We ran DFT-PBE on SnCdSeTe [R3m] and found that its lattice constant a is 4.323 Å, its lattice constant c is 20.90 Å, its density is 6.446 g/cm³, its mean distance to the nearest neighbour is 2.984 Å and its shortest distance between two atoms is 2.889 Å.
When a ruthenium substitutional on iron (Ru_Fe) in Bi2FeAlO6 [R3] (on 1 of 4 sublattice sites) is calculated with DFT-PBEsol (remark: not the ground state), the net spin moment of the cell is 16 μB and the largest spin moment on one atom is 3.894 μB.